{"formula": "a-HfO2/a-In2O3 stack", "case": "In atom (bonded to 5 O at 2.08 to 2.15 Å; 3.3 Å from the defect's centre; 1.4 Å into the amorphous In2O3 from the interface) at an O vacancy with 2 La in place of 2 Hf beside it (charge +2; 1.5 Å into the amorphous HfO2 from the interface) in a stack", "xc": "HSE06", "remark": "one small model of the interface; includes a wider rearrangement of the stack", "In IAO charge (ground state) [e]": 1.19}